DFT results

Task: estimate the r²SCAN result for Ti2GeO2 (space group Immm) (remark: the magnetic order is undecided).
Answer: total magnetic moment per atom 0.0 Bohr magnetons per atom

Task: estimate the r2SCAN+rVV10 result for PtGa2Te4 (space group P2_1/m).
Answer: total magnetic moment per atom 0.0 Bohr magnetons per atom

Task: estimate the r²SCAN result for Al2MoO6 (space group P1).
Answer: total magnetic moment per atom 0.0 Bohr magnetons per atom

Task: estimate the r²SCAN result for WNi (space group P4/nmm).
Answer: total magnetic moment per atom 0.0 Bohr magnetons per atom